First-principles data

Within HSE06, a Si vacancy near the interface of SiO2 on Si0.5Ge0.5(001) strained to Si (7.9 Å into the Si0.5Ge0.5 from interface 1, at a site bonded to 2 Ge + 2 Si) (remark: one site in one model; one charge is only metastable; the defect moves or rebonds away from this site; this method missed its lab check; includes rebonding) is found to have a vertical charge transition level above the Si$_{0.5}$Ge$_{0.5}$ VBM (charge -2 → -3) of 1.18 eV, a lattice relaxation energy following the vertical -2 → -3 transition of 0.15 eV, a vertical charge transition level above the Si$_{0.5}$Ge$_{0.5}$ VBM (charge -3 → -2) of 0.93 eV, a lattice relaxation energy following the vertical -3 → -2 transition of 0.10 eV and a configuration coordinate displacement ΔQ for the -2/-3 transition of 9.5 amu^½ Å.
Within HSE06, a near-interface Si vacancy in a pseudomorphic Si$_{0.5}$Ge$_{0.5}$/Si(001) heterostructure (7.5 Å deep on the Si side of interface 1, 4 Si bonds at the site) (remark: one site in one model; this method missed its lab check) is found to have a vertical charge transition level above the Si$_{0.5}$Ge$_{0.5}$ VBM (charge 0 → -1) of 0.45 eV, a lattice relaxation energy following the vertical 0 → -1 transition of 0.22 eV, a vertical charge transition level above the Si$_{0.5}$Ge$_{0.5}$ VBM (charge -1 → 0) of 0.07 eV, a lattice relaxation energy following the vertical -1 → 0 transition of 0.15 eV and a configuration coordinate displacement ΔQ for the 0/-1 transition of 3.5 amu^½ Å.